Formula & Symmetry & Theory & Magnetic moment [Bohr magnetons per atom] \\
\hline
Cr2RhN & No. 160 & DFT (r2SCAN) & 0.00 \\
Mg14CoCrO16 & No. 123 & r2SCAN+U & 0.18 \\
FeSb2O4 & No. 84 & r2SCAN+U & 0.00 \\
HfTaMoO6 & No. 163 & r2SCAN+U & 0.00 \\